Simulation summary

| formula | space group | system | experimental value | method | remark | result |
|---|---|---|---|---|---|---|
| Ba3PtN | Pm-3m, No. 221 | - | - | vdW-DF-cx | - | D(E) averaged from about 0.2 eV below to about 0.2 eV above E_F 0.574 states/eV per atom |
| Zr2CSi | P6_3/mmc, No. 194 | - | - | revTPSS | - | D(E) averaged from about 0.2 eV below to about 0.2 eV above E_F 0.360 states/eV per atom |
| Co2N | Pnnm, No. 58 | - | - | DFT (LDA) | - | D(E) averaged from about 0.2 eV below to about 0.2 eV above E_F 0.855 states/eV per atom |
| SrLaInSn | F-43m, No. 216 | - | - | LAK | - | D(E) averaged from about 0.2 eV below to about 0.2 eV above E_F 0.575 states/eV per atom; mean Fermi velocity ⟨v_F⟩ 6.217 10⁵ m/s |
| Nb4Rh | R-3m, No. 166 | - | - | optB86b-vdW | - | D(E) averaged from about 0.2 eV below to about 0.2 eV above E_F 0.905 states/eV per atom |
| MoPtAl2 | P4/mmm, No. 123 | -2% (001) biaxial strain | - | DFT (r2SCAN) | - | D(E) averaged from about 0.2 eV below to about 0.2 eV above E_F 0.711 states/eV per atom; mean Fermi velocity ⟨v_F⟩ 2.991 10⁵ m/s; E_strain 4.116 meV per atom; mean in-plane stress (negative in compression) -2.467 GPa |
| PtPd6Cu | Fm-3m, No. 225 | - | - | GAM | - | D(E) averaged from about 0.2 eV below to about 0.2 eV above E_F 1.718 states/eV per atom |
| Sc2GeS | R-3m | - | - | r2SCAN+SOC | - | D(E) averaged from about 0.2 eV below to about 0.2 eV above E_F 0.222 states/eV per atom; mean Fermi velocity ⟨v_F⟩ 5.141 10⁵ m/s |
| TiCu5Sb | P4/mmm | - | - | hybrid DFT (HSE06) | - | D(E) averaged from about 0.2 eV below to about 0.2 eV above E_F 0.559 states/eV per atom |
| Heusler Co2MnGa | Fm-3m, No. 225 | +1% (111) biaxial strain | unstrained Co2MnGa (L21, Fm-3m): ordered moment = 3 μB (for Mn) | DFT (r2SCAN) | - | D(E) averaged from about 0.2 eV below to about 0.2 eV above E_F 0.729 states/eV per atom; mean Fermi velocity ⟨v_F⟩ 2.262 10⁵ m/s; spin polarisation near the Fermi level 6.44 %; max. atomic spin moment m_s 3.045 μB; E_strain 3.339 meV per atom; mean in-plane stress (negative in compression) 4.219 GPa |
| Cs2HgCl | Cmcm, No. 63 | - | - | r2SCAN+SOC | doubtful | D(E) averaged from about 0.2 eV below to about 0.2 eV above E_F 0.431 states/eV per atom |
| ordered ScZn0.75Mg0.25 | R-3m, No. 166 | - | - | optPBE-vdW | - | D(E) averaged from about 0.2 eV below to about 0.2 eV above E_F 1.013 states/eV per atom |
| La2PdIrIn4 | Amm2, No. 38 | - | - | optB88-vdW | - | D(E) averaged from about 0.2 eV below to about 0.2 eV above E_F 0.662 states/eV per atom |
| TiTa2Ru5Al2 | P4/mmm, No. 123 | - | - | r2SCAN+SOC | - | D(E) averaged from about 0.2 eV below to about 0.2 eV above E_F 0.269 states/eV per atom |
| ordered ZrGe0.25Sn0.75 | P-43m, No. 215 | - | - | BLYP | - | D(E) averaged from about 0.2 eV below to about 0.2 eV above E_F 0.425 states/eV per atom |
| BaAsF | Cmcm, No. 63 | +2% biaxial (001) strain at constant perpendicular cell length | - | DFT (LDA) | doubtful | D(E) averaged from about 0.2 eV below to about 0.2 eV above E_F 0.175 states/eV per atom |
| PdPtIn2 | Fm-3m, No. 225 | at the lattice parameters of PdNiIn2 | - | DFT (r2SCAN) | - | D(E) averaged from about 0.2 eV below to about 0.2 eV above E_F 0.285 states/eV per atom; mean Fermi velocity ⟨v_F⟩ 11.96 10⁵ m/s |
| MgYAuGa | F-43m | - | - | M11-L | doubtful | D(E) averaged from about 0.2 eV below to about 0.2 eV above E_F 0.333 states/eV per atom; mean Fermi velocity ⟨v_F⟩ 7.553 10⁵ m/s |
| Ir2GeSb | Pmc21 | - | - | vdW-DF-cx | - | D(E) averaged from about 0.2 eV below to about 0.2 eV above E_F 0.163 states/eV per atom |
| PtAu | P-3m1, No. 164 | - | - | DFT (LDA) | - | D(E) averaged from about 0.2 eV below to about 0.2 eV above E_F 0.962 states/eV per atom; mean Fermi velocity ⟨v_F⟩ 4.263 10⁵ m/s |
| Ba3CoO6 | C2/m, No. 12 | - | - | r2SCAN+rVV10 | - | D(E) averaged from about 0.2 eV below to about 0.2 eV above E_F 0.406 states/eV per atom; spin polarisation near the Fermi level -99.89 %; max. atomic spin moment m_s 1.823 μB |
| Na3ZnF6 | R3 | on the lattice of Na3HgF6 | - | BEEF-vdW | doubtful: the average over energy may be far from the value at the Fermi level itself, and can even change the other way | D(E) averaged from about 0.2 eV below to about 0.2 eV above E_F 1.545 states/eV per atom |
| V2Ga | I4/mmm, No. 139 | - | - | DFT (r2SCAN) | - | D(E) averaged from about 0.2 eV below to about 0.2 eV above E_F 0.847 states/eV per atom; mean Fermi velocity ⟨v_F⟩ 2.894 10⁵ m/s; VRH shear modulus G 92.12 GPa; E_VRH 234.4 GPa; single-crystal elastic constant C11 255.7 GPa; single-crystal elastic constant C12 158.6 GPa |
| CaMgGe | P6_3/mmc, No. 194 | at the lattice parameters of CaZnGe | - | DFT-PBEsol | - | D(E) averaged from about 0.2 eV below to about 0.2 eV above E_F 0.083 states/eV per atom |